First-principles data

At the r2SCAN level, orthorhombic PdPtSi (palladium platinum silicide) (space group Pnma) shows an average volume per atom of 15 A^3/atom.
At the r2SCAN level, orthorhombic Ba2LuIn3O8 (barium lutetium indium oxide) (space group Pmc2_1) shows an average volume per atom of 14 A^3/atom.
According to r2SCAN, tetragonal ordered Mg0.5Zn0.5Pt (space group P4/mmm) has an average volume per atom of 15 A^3/atom.
According to r2SCAN, rhombohedral NaCu4Sb2 (sodium copper antimonide) (space group R-3m) has an average volume per atom of 19 A^3/atom.
At the PBE level, cubic ordered Mg0.5Cd0.5Pt3 (space group Fm-3m) shows an average volume per atom of 16 A^3/atom.
At the r2SCAN level, trigonal SrHgCdF6 (strontium mercury cadmium fluoride) (space group P3m1) shows an average volume per atom of 14 A^3/atom.
According to r2SCAN+rVV10, Zr3TiAs4 (space group Pm-3m) has an average volume per atom of 20 A^3/atom.
According to r2SCAN, orthorhombic CCr3Ge (space group Cmcm) has an average volume per atom of 12 A^3/atom.